SnPtSe4 [C2/m], sheet, 1 layer by PET-OMat-S (machine-learned potential) (remark: doubtful: it includes the strain energy of another functional's geometry) -> E_form -0.4 eV/atom
Pd3Li3Al2 [Pmm2], Fe substituting for Pd (site 1 of 2), 1 in 12 by DFT-PBE -> substitutional energy 1.4 eV
Mo2TeS3 [Cm, no. 8], 2D sheet, 2 layers by PBE+D3(BJ) -> calculated lowest direct band-gap energy E_dir 0.676 eV
Al2SbP [P-4m2] by DFT-r2SCAN -> volume per atom 25 Å³/atom
MnP-type nickel germanide (001) surface, 8.8 Å film by DFT-PBE -> surface energy 1.4 J m-2
VNb2TaO8 [Cmm2, no. 35], neutral oxygen monovacancy (v_{O}) (site 4 of 4), 24-atom cell by WC -> DOS near EF (about ±0.4 eV) 0.477 states/eV per atom, spin polarization near EF 24.70 %, net μ_spin per cell 5.905 Bohr magnetons, maximum site-projected spin moment 2.502 Bohr magnetons
InAlO3 (11-20) surface [R3m, no. 160], 9.7 Å film by WC -> calculated lowest direct band-gap energy E_dir 1.398 eV
Ni2GeSi [Pmc21], (010) surface, 17.2 Å film by RPBE (remark: doubtful: it includes the strain energy of another functional's geometry) -> surface energy 1.8 J m-2
LaYNb2O8 [C2, no. 5], neutral lanthanum interstitial (La_{i}), 24-atom cell by DFT-PBEsol (remark: doubtful) -> net μ_spin per cell 0.412 Bohr magnetons, maximum site-projected spin moment 0.097 Bohr magnetons
TiCrC2 [R-3m, no. 166] by DFT-PBE (remark: doubtful) -> E_form -0.4 eV/atom
BaSnS2 (010) surface [P21/c, no. 14], 6.0 Å film by HSE06@PBE -> calculated lowest direct band-gap energy E_dir 2.822 eV [observed: bulk BaSnS2 (monoclinic, P21/c): band gap 2.4 eV]
Ga2PSb [P-4m2, no. 115], neutral gallium on the phosphorus site (Ga_{P}), 32-atom cell by DFT-PBE (remark: doubtful) -> net μ_spin per cell 0.295 Bohr magnetons, maximum site-projected spin moment 0.037 Bohr magnetons
LiAg2Br3 [Cmmm], (100) surface, 8.4 Å film by WC -> surface energy 0.2 J m-2
titanium dioxide(B) [C2/m, no. 12] by DFT-r2SCAN -> E_form -3.3 eV/atom [observed: TiO2 (TiO2 type): formation enthalpy -945 kJ/mol]
Ga4Al2N3P3 [P3m1, no. 156], neutral phosphorus on the gallium site (P_{Ga}) (site 2 of 4), 36-atom cell by DFT-PBE -> net μ_spin per cell 0.091 Bohr magnetons, maximum site-projected spin moment 0.017 Bohr magnetons
Li2TaNbO6 [R3, no. 146], tungsten-on-tantalum substitution (W_{Ta}), 1 in 4 by DFT-PBEsol -> substitutional energy 3.2 eV
cubic aluminum nitride (110) surface [F-43m, no. 216], 6.2 Å film by PBE+D3 -> EA 3.3 eV [observed: AlN (wurtzite, P63mc): electron affinity 1.9 eV (298 K)]
NbWS2Se2 [P3m1, no. 156] by r2SCAN+rVV10 (remark: doubtful) -> DOS near EF (about ±0.4 eV) 0.369 states/eV per atom
Fe2Co3Cu3 [P4mm, no. 99] by DFT-PBEsol -> DOS near EF (about ±0.4 eV) 0.870 states/eV per atom, spin polarization near EF -46.91 %, maximum site-projected spin moment 2.610 Bohr magnetons
Ti2CuAl (110) surface [Pmmm, no. 47], 4.6 Å film by WC -> E_vac − EF 4.6 eV
α-lead fluoride (001) surface, 7.8 Å film by RPBE -> EA 2.0 eV
cubic Laves phase ScNi2, cobalt-on-nickel substitution (Co_{Ni}), 1 in 16 by DFT-PBEsol -> substitutional energy 0.4 eV
Ta4Te5S3, sheet by DFT-r2SCAN (remark: doubtful: it includes the strain energy of another functional's geometry) -> mixing energy relative to isostructural TaS2 and TaTe2 sheets -16.50 meV atom⁻¹
CaMg2Bi2 [P-3m1, no. 164], neutral magnesium on the calcium site (Mg_{Ca}), 30-atom cell by PBE+D3(BJ) -> calculated maximum bandgap in the neighbourhood of the Fermi energy 0.268 eV, calculated ε(lowest unoccupied) − ε(highest occupied) 0.268 eV